Computed values

PBE+D3(BJ) run on Zn2PBr [R3m, rhombohedral], nanosheet, 2 monolayers finished: cleavage energy Ecl = 0.3 J/m^2
PBE+D3(BJ) run on ordered In0.5Ga0.5Te [P6_3mc, hexagonal], nanosheet, 3 monolayers finished: cleavage energy Ecl = 0.3 J/m^2